Calculated properties

1. YAlO3 (Cm): MACE-MPA-0 (machine-learned potential) lowest zone-centre optic mode frequency (negative when imaginary) -111.1 cm^-1
2. D022 TiAl3 (I4/mmm): PBEsol lowest zone-centre optic mode frequency (negative when imaginary) 202.7 cm^-1